DFT results

According to HSE06, niobium replacing gallium (NbGa) in wurtzite GaN (+1 charge state with 1 unpaired e⁻) (remark: from a small supercell, whose images affect the defect strongly) has an on-site force constant of Nb along the softest direction of 16.2 eV/Å², an intermediate principal on-site spring constant k_mid of niobium of 18.2 eV/Å² and a largest eigenvalue of the on-site force-constant matrix of Nb of 33.1 eV/Å².